- Ta2Nb5 [R-3m], (0001) surface, 13.3 Å film: PBEsol E_vac − E_F 3.94 eV
- NiPt2(001) [No. 141], 5.7 Å thick film: vdW-DF-C09 E_vac − E_F 5.35 eV
- ScHf2Zn9, (100) film, about 8 Å thick (on the ordered crystal's own axes): r2SCAN E_vac − E_F 4.13 eV
- AuV8(101) [No. 139], 8.7 Å thick film: PBEsol E_vac − E_F 3.81 eV
- Cu2Y3Mg4, (001) slab, ~8 Å thick, indexed on the ordered crystal's axes, outermost Y replaced by Lu: WC E_vac − E_F 2.59 eV
- In2Y3Sr(110) [No. 26], 14.0 Å thick film: PBEsol E_vac − E_F 3.41 eV
- Pd3MoHf4(110) [No. 123], 6.9 Å thick film: HSE06 E_vac − E_F 4.03 eV
- TiTa6Nb2 [P-3m1], (0001) surface, 17.0 Å film: r²SCAN+SOC E_vac − E_F 3.84 eV
- AlAgLa4(110) [No. 123], 10.9 Å thick film: r²SCAN+rVV10 E_vac − E_F 3.18 eV
- Al2Pd4Mg3(0001) [No. 164], 8.4 Å thick film: PBEsol E_vac − E_F 3.29 eV
- Ga5Ti2(100) [No. 127], 9.0 Å thick film: HSE06 E_vac − E_F 3.92 eV
- Sn4Cu2Ni(001) [No. 12], 15.4 Å thick film: BEEF-vdW E_vac − E_F 4.31 eV
- AlInS2(100) [No. 140], 7.8 Å thick film: PBEsol E_vac − E_F 5.07 eV
- GaAu2Mg3Ca2(010) [No. 8], 6.5 Å thick film: HSE06 E_vac − E_F 3.28 eV
- Hf5CN4(100) [No. 12], 4.6 Å thick film: HSE06 E_vac − E_F 4.36 eV
- Ru2LaGe2(100) [No. 139], 4.3 Å thick film: WC E_vac − E_F 3.97 eV